Task: estimate the r²SCAN-L result for Al12CoNi2 [C2/m].
Answer: D(E) averaged from about 0.4 eV below to about 0.4 eV above EF 0.374 states/eV per atom

Task: estimate the LDA result for silicon-site germanium (next to 3 Fe) in zirconium iron silicide (Zr3FeSi3) [C2/m] (1 of 18 replaced).
Answer: D(E) averaged from about 0.4 eV below to about 0.4 eV above EF 0.549 states/eV per atom

Q: What does HISS give for the (10-10) surface of La6GaSb2 [P-62m] (14.7 Å film)?
A: The work function φ is 2.9 eV.

Q: What does r2SCAN give for a (010) slab of scandium sulfide (Sc2S3) [C2/c] (10.8 Å slab)?
A: The VBM depth below vacuum is 6.2 eV.